Calculated properties

PBEsol run on Ca2BiAs (P4/mmm) (remark: doubtful) finished: electronic DOS in a window of about ±0.2 eV centered on the Fermi energy = 0.375 states/eV per atom, mean Fermi speed = 9.043 10⁵ m/s